CaAuSb(110) surface (space group #216), slab: large / RPBE / adsorption energy of OOH by RPBE: 2.23 eV